First-principles data

Compound & Space group & Case & Theory & Remark & Result \\
\hline
NiRh2 & I4/mmm & - & DFT-r2SCAN & - & density of states within about 0.2 eV of the Fermi level 1.541 states/eV per atom; mean Fermi velocity 3.766 10⁵ m/s; Drude plasma energy (mean over directions) 7.935 eV; Drude plasma energy (in the basal plane) 7.895 eV; Drude plasma energy (along c) 8.014 eV; resistivity times mean free path, ρλ (mean over directions) 3.794 10⁻¹⁶ Ω m² \\
Mo2N & P-31m & - & rMS-RPBEl & - & density of states within about 0.2 eV of the Fermi level 0.602 states/eV per atom \\
MgAuZn2 & P4/mmm & - & HISS & - & density of states within about 0.2 eV of the Fermi level 0.258 states/eV per atom; mean Fermi velocity 13.07 10⁵ m/s \\
CsCl-type ruthenium aluminide & - & uniaxially strained by -3% along [111] & DFT-r2SCAN & - & density of states within about 0.2 eV of the Fermi level 0.730 states/eV per atom; mean Fermi velocity 5.935 10⁵ m/s; Drude plasma energy (mean over directions) 8.090 eV; Drude plasma energy (in the basal plane) 8.046 eV; Drude plasma energy (along c) 8.177 eV; resistivity times mean free path, ρλ (mean over directions) 5.565 10⁻¹⁶ Ω m² \\
Co$_4$HfTaSi$_4$ & Cmmm & - & DFT-r2SCAN & - & density of states within about 0.2 eV of the Fermi level 0.401 states/eV per atom \\
Mo$_3$Ni & Cmmm & - & DFT-PBEsol & - & density of states within about 0.2 eV of the Fermi level 0.815 states/eV per atom; mean Fermi velocity 4.620 10⁵ m/s; shear modulus (Hill average) 97.16 GPa; Young's modulus (Hill average) 260.0 GPa; Drude plasma energy (mean over directions) 6.822 eV; resistivity times mean free path, ρλ (mean over directions) 6.393 10⁻¹⁶ Ω m² \\
Ga5N4As & I-4m2 & on the lattice of Al5N4As & DFT-PBEsol & - & density of states within about 0.2 eV of the Fermi level 0.100 states/eV per atom \\
LaNi$_3$Rh$_2$ & Cmmm & - & LDA (VWN) & - & density of states within about 0.2 eV of the Fermi level 1.086 states/eV per atom \\
Nb$_6$VAl & Pm-3 & - & r2SCAN+D3(BJ)+SOC & - & density of states within about 0.2 eV of the Fermi level 0.979 states/eV per atom \\
NbPd$_2$ & Immm & (100) biaxial strain, ε = -1% & LAK & - & density of states within about 0.2 eV of the Fermi level 0.570 states/eV per atom; mean Fermi velocity 5.666 10⁵ m/s \\
L12 NbIr$_3$ & - & uniaxially strained by +3% along [111] & optB88-vdW & - & density of states within about 0.2 eV of the Fermi level 0.436 states/eV per atom; mean Fermi velocity 5.930 10⁵ m/s; energy relative to the unstrained cell 23.07 meV/atom; uniaxial stress, positive in tension 15.95 GPa \\
ZnAgCu & I4mm & - & DFT-PBEsol & - & density of states within about 0.2 eV of the Fermi level 0.278 states/eV per atom; mean Fermi velocity 11.12 10⁵ m/s; elastic constant C11 157.1 GPa; elastic constant C12 106.0 GPa; elastic constant C13 130.1 GPa; elastic constant C33 119.2 GPa \\
RhCu2In & P4/mmm & +1.2% uniaxial strain along [001] & TM & - & density of states within about 0.2 eV of the Fermi level 0.244 states/eV per atom; mean Fermi velocity 6.725 10⁵ m/s; energy relative to the unstrained cell 0.421 meV/atom; uniaxial stress, positive in tension 1.639 GPa \\
Hf2S & P63/mmc & +2.4% biaxial strain in the (10-10) plane, other dimensions held & DFT (LDA) & doubtful & density of states within about 0.2 eV of the Fermi level 0.508 states/eV per atom \\
LaScAsTe & R3m & - & DFT-PBEsol & - & density of states within about 0.2 eV of the Fermi level 0.675 states/eV per atom; mean Fermi velocity 2.947 10⁵ m/s; shear modulus (Hill average) 41.26 GPa; Young's modulus (Hill average) 103.8 GPa; elastic constant C11 108.5 GPa; elastic constant C12 44.44 GPa \\
CrGa$_2$S$_4$ & P-3m1 & +1.5% biaxial (0001) strain at constant perpendicular cell length & rVV10 & - & density of states within about 0.2 eV of the Fermi level 0.557 states/eV per atom; spin polarisation near the Fermi level 52.23 %; largest spin moment on one atom 3.221 μB; energy relative to the unstrained cell 3.081 meV/atom; mean in-plane stress, positive in tension 1.544 GPa \\
LaIrSiN & P4/nmm & - & DFT-r2SCAN & - & density of states within about 0.2 eV of the Fermi level 0.274 states/eV per atom \\
V$_3$Ag & Cmmm & - & DFT-PBEsol & - & density of states within about 0.2 eV of the Fermi level 1.085 states/eV per atom; mean Fermi velocity 2.821 10⁵ m/s; shear modulus (Hill average) 49.31 GPa; Young's modulus (Hill average) 135.2 GPa; Drude plasma energy (mean over directions) 4.986 eV; resistivity times mean free path, ρλ (mean over directions) 7.721 10⁻¹⁶ Ω m² \\
Ba$_2$TiMnSe$_6$ & P-3m1 & (0001) biaxial strain, ε = +0.75% & DFT-PBEsol & not the ground state & density of states within about 0.2 eV of the Fermi level 0.335 states/eV per atom; spin polarisation near the Fermi level -7.08 %; largest spin moment on one atom 2.689 μB; energy relative to the unstrained cell 0.768 meV/atom; mean in-plane stress, positive in tension 0.666 GPa \\
Ti2N & Pmmn & on the lattice of Mo2N & DFT-r2SCAN & - & density of states within about 0.2 eV of the Fermi level 0.869 states/eV per atom; Drude plasma energy (mean over directions) 3.767 eV; resistivity times mean free path, ρλ (mean over directions) 10.20 10⁻¹⁶ Ω m² \\
RuPt$_2$Au & P4/mmm & - & DFT-r2SCAN & - & density of states within about 0.2 eV of the Fermi level 1.057 states/eV per atom; mean Fermi velocity 3.595 10⁵ m/s; Drude plasma energy (mean over directions) 6.180 eV; Drude plasma energy (in the basal plane) 6.528 eV; Drude plasma energy (along c) 5.419 eV; resistivity times mean free path, ρλ (mean over directions) 6.753 10⁻¹⁶ Ω m² \\
Ir$_2$Cd$_3$ & P-3m1 & with the lattice vectors of Ir$_2$In$_3$ & DFT-PBEsol & - & density of states within about 0.2 eV of the Fermi level 0.679 states/eV per atom \\
SrCo$_2$Ge$_2$ & I4/mmm & - & DFT-HSE06 & - & density of states within about 0.2 eV of the Fermi level 0.207 states/eV per atom \\
MoCu$_2$Al & P2/m & with the lattice vectors of TiCu$_2$Al & DFT-HSE06 & - & density of states within about 0.2 eV of the Fermi level 0.387 states/eV per atom \\
Zr$_3$AuZn$_2$ & P4/mmm & - & WC & - & density of states within about 0.2 eV of the Fermi level 0.721 states/eV per atom \\
Al$_2$Rh & C2/m & - & OFR2 & - & density of states within about 0.2 eV of the Fermi level 0.444 states/eV per atom \\
HfCuSi$_2$ & P4/nmm & (001) biaxial strain, ε = -2.4% & r2SCAN+SOC & - & density of states within about 0.2 eV of the Fermi level 0.325 states/eV per atom; energy relative to the unstrained cell 14.42 meV/atom; mean in-plane stress, positive in tension -6.735 GPa \\
YPt4CuGa2 & P4/mmm & - & AM05 & - & density of states within about 0.2 eV of the Fermi level 0.415 states/eV per atom \\
VCr$_3$B$_2$ & Fmm2 & - & DFT-HSE06 & - & density of states within about 0.2 eV of the Fermi level 0.435 states/eV per atom \\
Ag$_3$CuAl$_4$ & P4/mmm & - & r2SCAN+rVV10 & - & density of states within about 0.2 eV of the Fermi level 0.353 states/eV per atom \\
Au$_2$CuSbSe$_4$ & I-42m & 2 GPa & DFT-r2SCAN & - & density of states within about 0.2 eV of the Fermi level 0.393 states/eV per atom \\
titanium tritelluride & P2$_1$/m & - & HSE06+D3(BJ) & - & density of states within about 0.2 eV of the Fermi level 0.230 states/eV per atom \\